Computed values

Formula & Case & Theory & Remark & Energy of the overall reaction per atom removed [eV] \\
\hline
F-terminated m-ZrO$_{2}$($\bar{1}$11) (18.0 F nm⁻²) & reaction Zr* + 4 F* + 4 SiH4(g) → Zr vacancy + ZrH4(g) + 4 SiH3F(g) at a top Zr atom (originally bonded to 6 F; already out on the surface, 6.4 Å from its lattice site), 1.33 nm² supercell with the surface rebuilt & r2SCAN+rVV10 & this method missed its lab check on which materials etch; the surface has many rebuilt forms, and lower ones may exist; the surface is metastable, as it has a lower form & 7.59 \\